{"formula": "InPS4", "sg": "I-4", "xc": "a calculation of effective masses (r2SCAN on HSE06's structure, without spin-orbit coupling)", "separation ΔE between the top valence band and the next lower band at the hole band edge [eV]": 0.57}
{"formula": "yttrium zirconium oxide (Y4Zr3O12)", "sg": "P-1", "xc": "a calculation of effective masses (r2SCAN on HSE06's structure, without spin-orbit coupling)", "separation ΔE between the top valence band and the next lower band at the hole band edge [eV]": 0.19}
{"formula": "BaSr2(PO4)2", "sg": "R-3m", "xc": "a calculation of effective masses (r2SCAN on HSE06's structure, without spin-orbit coupling)", "separation ΔE between the top valence band and the next lower band at the hole band edge [eV]": 0.00}
{"formula": "barium molybdenum oxide (Ba3MoO6)", "sg": "P21/c", "xc": "a calculation of effective masses (r2SCAN on HSE06's structure, without spin-orbit coupling)", "separation ΔE between the top valence band and the next lower band at the hole band edge [eV]": 0.04}
{"formula": "zinc telluride (ZnTe)", "sg": "F-43m", "xc": "a calculation of effective masses (r2SCAN on HSE06's structure, without spin-orbit coupling)", "separation ΔE between the top valence band and the next lower band at the hole band edge [eV]": 0.00}
{"formula": "barium tungsten oxide (Ba7W4O19)", "sg": "C2/m", "xc": "a calculation of effective masses (r2SCAN on HSE06's structure, without spin-orbit coupling)", "separation ΔE between the top valence band and the next lower band at the hole band edge [eV]": 0.12}
{"formula": "HgGa4Sb4Te", "sg": "R3m", "xc": "a calculation of effective masses (r2SCAN on HSE06's structure, without spin-orbit coupling)", "separation ΔE between the top valence band and the next lower band at the hole band edge [eV]": 0.00}
{"formula": "magnesium zinc telluride (MgZn3Te4)", "sg": "I-42m", "xc": "a calculation of effective masses (r2SCAN on HSE06's structure, without spin-orbit coupling)", "separation ΔE between the top valence band and the next lower band at the hole band edge [eV]": 0.00}
{"formula": "defect chalcopyrite ZnGa2S4", "sg": "I-4", "xc": "a calculation of effective masses (r2SCAN on HSE06's structure, without spin-orbit coupling)", "separation ΔE between the top valence band and the next lower band at the hole band edge [eV]": 0.01}
{"formula": "SrTa2Sb2O9", "sg": "I4/mmm", "xc": "a calculation of effective masses (r2SCAN on HSE06's structure, without spin-orbit coupling)", "separation ΔE between the top valence band and the next lower band at the hole band edge [eV]": 0.06}
{"formula": "zinc blende MgSe", "sg": "F-43m", "xc": "a calculation of effective masses (r2SCAN on HSE06's structure, without spin-orbit coupling)", "separation ΔE between the top valence band and the next lower band at the hole band edge [eV]": 0.00}
{"formula": "argutite (GeO2)", "xc": "a calculation of effective masses (r2SCAN on HSE06's structure, without spin-orbit coupling)", "separation ΔE between the top valence band and the next lower band at the hole band edge [eV]": 0.82}
{"formula": "MgGa2SnN4", "sg": "Pmn21", "xc": "a calculation of effective masses (r2SCAN on HSE06's structure, without spin-orbit coupling)", "separation ΔE between the top valence band and the next lower band at the hole band edge [eV]": 0.03}
{"formula": "aluminum niobium oxide (AlNbO4)", "sg": "Cmmm", "xc": "a calculation of effective masses (r2SCAN on HSE06's structure, without spin-orbit coupling)", "separation ΔE between the top valence band and the next lower band at the hole band edge [eV]": 0.50}
{"formula": "SrNb2Sb2O9", "sg": "I4/mmm", "xc": "a calculation of effective masses (r2SCAN on HSE06's structure, without spin-orbit coupling)", "separation ΔE between the top valence band and the next lower band at the hole band edge [eV]": 0.05}
{"formula": "magnesium cadmium selenide (MgCdSe2)", "sg": "P-4m2", "xc": "a calculation of effective masses (r2SCAN on HSE06's structure, without spin-orbit coupling)", "separation ΔE between the top valence band and the next lower band at the hole band edge [eV]": 0.00}
{"formula": "SiTe2", "sg": "I-42d", "xc": "a calculation of effective masses (r2SCAN on HSE06+D3's structure, without spin-orbit coupling)", "separation ΔE between the top valence band and the next lower band at the hole band edge [eV]": 0.40}
{"formula": "zircon-type TiSiO4", "xc": "a calculation of effective masses (r2SCAN on HSE06's structure, without spin-orbit coupling)", "separation ΔE between the top valence band and the next lower band at the hole band edge [eV]": 0.58}
{"formula": "spinel Lu2CdS4", "xc": "a calculation of effective masses (r2SCAN on HSE06's structure, without spin-orbit coupling)", "separation ΔE between the top valence band and the next lower band at the hole band edge [eV]": 0.00}
{"formula": "K2MgSiTe4", "sg": "I-42m", "xc": "a calculation of effective masses (r2SCAN on HSE06's structure, without spin-orbit coupling)", "separation ΔE between the top valence band and the next lower band at the hole band edge [eV]": 0.30}
{"formula": "Zn4SeS3", "sg": "R3m", "xc": "a calculation of effective masses (r2SCAN on HSE06's structure, without spin-orbit coupling)", "separation ΔE between the top valence band and the next lower band at the hole band edge [eV]": 0.00}
{"formula": "magnesium niobium nitride (Mg2NbN3)", "sg": "C2/c", "xc": "a calculation of effective masses (r2SCAN on HSE06's structure, without spin-orbit coupling)", "separation ΔE between the top valence band and the next lower band at the hole band edge [eV]": 0.47}
{"formula": "AlSiCN", "sg": "Pmn21", "xc": "a calculation of effective masses (r2SCAN on HSE06's structure, without spin-orbit coupling)", "separation ΔE between the top valence band and the next lower band at the hole band edge [eV]": 0.18}
{"formula": "CsNbOBr4", "sg": "C2", "xc": "a calculation of effective masses (r2SCAN on HSE06's structure, without spin-orbit coupling)", "separation ΔE between the top valence band and the next lower band at the hole band edge [eV]": 0.21}
{"formula": "Al5As3S3", "sg": "Pmm2", "xc": "r2SCAN+rVV10", "separation ΔE between the top valence band and the next lower band at the hole band edge [eV]": 0.34, "minimum VB1–VB2 splitting over states near the VBM [eV]": 0.24, "depth of the highest opposite-spin valence state below the valence band maximum [eV]": 0.00}
{"formula": "LuAsO4", "sg": "I41/amd", "xc": "a calculation of effective masses (r2SCAN on HSE06's structure, without spin-orbit coupling)", "separation ΔE between the top valence band and the next lower band at the hole band edge [eV]": 0.24}
{"formula": "alpha-Sr3(PO4)2", "sg": "R-3m", "xc": "a calculation of effective masses (r2SCAN on HSE06's structure, without spin-orbit coupling)", "separation ΔE between the top valence band and the next lower band at the hole band edge [eV]": 0.00}
{"formula": "magnesium zinc sulfide (Mg3ZnS4)", "sg": "Pmn21", "xc": "a calculation of effective masses (r2SCAN on HSE06's structure, without spin-orbit coupling)", "separation ΔE between the top valence band and the next lower band at the hole band edge [eV]": 0.08}
{"formula": "zinc chloride (ZnCl2)", "sg": "I-42d", "xc": "a calculation of effective masses (r2SCAN on HSE06+D3's structure, without spin-orbit coupling)", "separation ΔE between the top valence band and the next lower band at the hole band edge [eV]": 0.02}
{"formula": "B20 RuGe", "sg": "P213", "xc": "a calculation of effective masses (r2SCAN on HSE06's structure, without spin-orbit coupling)", "separation ΔE between the top valence band and the next lower band at the hole band edge [eV]": 0.37}
{"formula": "BiNbO4", "sg": "Pnna", "xc": "a calculation of effective masses (r2SCAN on HSE06's structure, without spin-orbit coupling)", "separation ΔE between the top valence band and the next lower band at the hole band edge [eV]": 0.11}